Computed values

Formula & Symmetry & Case & Functional & Remark & E_vac − E_CBM [eV] & observed \\
\hline
TlBiSeTe & R3m & (11-20) surface, 6.6 Å film & optB88-vdW & - & 4.21 & - \\
SiO₂ & C222₁ & (110) facet, film thickness 13.0 Å & r2SCAN meta-GGA & - & 4.19 & SiO2 (amorphous): electron affinity = 0.9 eV (300 K, approximate) \\
In₂AsSb & R3m & (11-20) facet, film thickness 8.9 Å & PBE+D3(BJ) & - & 3.81 & - \\
fergusonite YNbO4 & C2/c & (110) surface, 4.8 Å film & optB88-vdW & - & 2.57 & - \\
CdHgSTe & P3m1 & (11-20) facet, film thickness 4.4 Å & DFT (PBEsol) & - & 3.76 & - \\
wurtzite InN & P6₃mc & (11-20) facet, film thickness 5.4 Å & HSEsol & - & 4.71 & InN (P63mc): electron affinity = 5.8 eV (approximate value) \\
wurtzite AlSb & P6₃mc & (11-20) facet, film thickness 10.9 Å & r2SCAN meta-GGA & - & 3.85 & AlSb (zincblende, F-43m): electron affinity = 3.6 eV (300 K) \\
sphalerite-type CdTe & - & (110) facet, film thickness 7.0 Å & DFT (PBE) & - & 3.81 & CdTe (zinc blende, F-43m): electron affinity = 4.3 eV \\
α-CdSO₄ & Pmn2₁ & (100) facet, film thickness 13.0 Å & r2SCANh+D4 & - & 3.97 & - \\
ZrSn₃Se₈ & - & atomically thin sheet & DFT (PBEsol) & - & 5.77 & - \\
Hf₄TiSnS₁₂ & P-1 & atomically thin sheet, 2-layer slab & rev-vdW-DF2 & - & 6.08 & - \\
Cu₂WS₂Se₂ & P2 & atomically thin sheet, 2-layer slab & rSCAN & - & 4.27 & - \\
Hg₂SeTe & Pmc2₁ & (110) facet, film thickness 7.8 Å & r2SCAN+rVV10 & - & 4.42 & - \\
AlTe & - & atomically thin sheet & DFT (PBEsol) & - & 3.34 & - \\
Cd3S2Se & P3m1 & (11-20) surface, 6.4 Å film & DFT (PBE) & - & 4.17 & - \\
Sr2ZrTiO6 & I4/m & (100) surface, 11.2 Å film & RPBE & - & 3.06 & - \\
ScGaN₂ & P3m1 & (11-20) facet, film thickness 10.2 Å & DFT-LDA & - & 2.83 & - \\
BiSbSe3 & - & sheet, under +1.5% of biaxial strain in its plane & RPBE & doubtful & 5.06 & - \\
InTe & P6₃/mmc & atomically thin sheet, 3-layer slab & r2SCAN+rVV10 & - & 4.10 & - \\
PbCdSSe & R3m & (11-20) surface, 8.5 Å film & r2SCAN meta-GGA & - & 3.47 & - \\
GaInO3 & R-3 & (0001) surface, 9.4 Å film & DFT (PBEsol) & - & 4.55 & - \\
SnSiO₄ & Pmn2₁ & (100) facet, film thickness 4.4 Å & PBE0@PBE & - & 6.47 & - \\
scheelite-type CaSeO₄ & - & (001) facet, film thickness 11.6 Å & DFT (PBE) & - & 4.74 & - \\
LaCuO₂ & - & (11-20) slab, approx. thickness 8 Å, Y instead of the outermost La & DFT (PBE) & - & 2.13 & - \\
ScInSe₃ & P3m1 & atomically thin sheet, layer number N = 1 & DFT-LDA & doubtful & 4.26 & - \\
W₄S₃O₅ & Cm & atomically thin sheet, layer number N = 1 & optB88-vdW & doubtful & 3.99 & - \\
3C-SiC & - & (110) facet, film thickness: 6.2 Å, termination: H & DFT (PBE) & - & 2.46 & - \\
CsRbFCl & P4mm & (110) surface, 12.6 Å film & BLYP & - & 1.01 & - \\
InGaAl₂Sb₄ & Cm & (010) facet, film thickness 4.4 Å & DFT (PBEsol) & - & 3.81 & - \\
2H-WSSe & - & atomically thin sheet, layer number N = 1 & DFT-LDA & doubtful & 3.55 & - \\
In₂AlP₃ & Imm2 & (010) facet, film thickness 6.1 Å & DFT (PBEsol) & - & 4.68 & - \\
Cd2MgZnCl8 & - & sheet & HSE06 hybrid DFT & - & 3.33 & - \\